Computed values

DD-RSH-CAM predicts that the O self-interstitial in La2Si2O7 in C2/m has a (-/2-) thermodynamic transition level above the valence band edge of 4.67 eV and a (-/2-) thermodynamic transition level below the conduction band edge of 3.46 eV. r2SCAN+rVV10 predicts that molybdenum oxide (MoO3) in P2_1/m has a layer thickness d (between outermost atomic centres) of 6.26 Å, a d_interlayer (bulk) of 6.88 Å and a closest interlayer contact distance of 2.75 Å.